At the GFN1-xTB (tight binding) level, moissanite-6H (SiC) (+1% (11-20) biaxial strain) shows a calculated smallest direct gap of 2.920 eV. When unstrained SiC (3C, F-43m) is measured, the smallest direct gap is 6.0 eV (298 K).

According to PBEsol+SOC, Br1 F5 Mn1 Rb2 in I4mm has a largest spin moment on one atom of 2.747 μB and a largest orbital moment on one atom, in size of 0.025 μB.

According to HSE06 hybrid DFT, Ag2 Fr1 Rb1 Te2 in P-3m1 (shear strain of +3.38% between the [11-20] and [1-100] directions) has a lowest optical phonon at the zone centre (negative if imaginary) of 32.15 cm⁻¹.

At the DD-r2SCANH level, sanmartinite (ZnWO4) (+1.2% strain applied along the [001] axis) shows a calculated band gap of 5.0 eV.

According to SCAN, Au1 Hf1 Li2 in F-43m has a volume of 16 Å³/atom.

At the r2SCAN meta-GGA level, Zr4Al7B in P-6m2 shows a volume of 17 Å³/atom.

At the r2SCAN meta-GGA level, Ca3 Lu2 Rh6 Y1 in Cmmm shows a density of states within about 0.4 eV of the Fermi level of 0.362 states/eV per atom, a highest zone-centre vibration of the computed cell of 241.1 cm⁻¹ and an energy of mixing from CaYRh2 and CaLuRh2 in the P4/mmm structure of 1.654 meV/atom.

At the HSE06 hybrid DFT level, Pd2 Sn1 Ti1 in I4/mmm shows a calculated band gap of 0.0 eV.

According to r2SCAN meta-GGA, CaF2-type CoSi2 (+1% (110) biaxial strain) has an electron-phonon coupling constant λ of 0.400 and an electrons' mean free path at 300 K of 10.62 nm.

At the PET-OMAD-S (machine-learned potential) level, Cs1 H4 N2 Rb1 in Pm shows an energy of formation of -0.4 eV/atom.

At the r2SCAN meta-GGA level, Fe5 Hf1 in F-43m shows a lowest optical phonon at the zone centre (negative if imaginary) of 163.0 cm⁻¹.

According to PET-OMat-S (machine-learned potential), Al5 Ru1 in P-3m1 has an elastic constant C44 of 31.93 GPa, a Poisson's ratio (Hill average) of 0.332, a longitudinal speed of sound in a polycrystal of 5.979 km/s, a transverse speed of sound in a polycrystal of 3.002 km/s and an elastic Debye temperature of 399.6 K.